Ru (P63/mmc), antimony atoms randomly occupying ruthenium lattice sites, 3.1 defects per 100 lattice sites by PBEsol → typical Sb–Sb nearest-neighbor distance 3.78 Å, typical interatomic distance from antimony to the closest ruthenium atom 2.68 Å, typical Ru–Ru nearest-neighbor distance 2.60 Å